Crystal & Space group & Case & Method & Remark & Result \\
\hline
NaAg3TiTe4 & P-43m & mercury atom occupying a silver lattice site, 1-in-12 replacement & MS1 & doubtful & computed largest energy gap near the Fermi level 0.496 eV \\
W2Mo (101) surface & I4/mmm & t_film = 11.9 Å & DFT-PBEsol & - & average DOS within approximately ±0.2 eV of the Fermi level 0.767 states/eV per atom \\
Sn2WMo2S10 & Cm & two-dimensional crystal, 2 monolayers & GAM & - & computed band-gap energy 0.34 eV \\
Pt4Cu2Al9 & P-1 & neutral aluminum vacancy (next to 6 Al and 5 Pt), vs. pure elements, 30 atoms/cell & vdW-DF-cx & doubtful: it includes the strain energy of another functional's geometry & energy of formation 2.34 eV \\
Al2Si2O7 & - & (010)-oriented film, around 12 Å in thickness, indices relative to the ordered structure's axes, outermost Al exchanged for In & HSEsol & - & VBM depth below vacuum 7.20 eV \\
SrPdAuGa2 & Cmme & - & DFT (r2SCAN) & - & average DOS within approximately ±0.4 eV of the Fermi level 0.465 states/eV per atom \\
Zr2FeSi2 & C2/m & neutral iron vacancy, vs. pure elements, 30 atoms/cell & DFT (r2SCAN) & - & energy of formation 1.23 eV \\
HfCo2Al5 (100) surface & I4/mmm & t_film = 5.9 Å & DFT (r2SCAN) & - & surface energy 2.22 J m⁻² \\
Cu3PS4 & Pmn2_1 & mercury atom occupying a copper lattice site (site 1 of 2), 1-in-12 replacement & hybrid DFT (HSE06) & - & computed largest energy gap near the Fermi level 1.222 eV; computed electronic gap between occupied and empty levels 0.000 eV \\
PtNi2Si4 & R-3m & - & DFT-PBEsol & - & bulk modulus B0 180 GPa \\
Sr6AgIn & Fmmm & - & MACE-MPA-0 (machine-learned potential) & - & mean atomic volume 43.5 Å3/atom \\
ordered Si3.5Ge1.5C2 & R3 & neutral silicon vacancy (next to 1 C), vs. pure elements, 42 atoms/cell & hybrid DFT (HSE06) & doubtful: it includes the strain energy of another functional's geometry & energy of formation 2.39 eV \\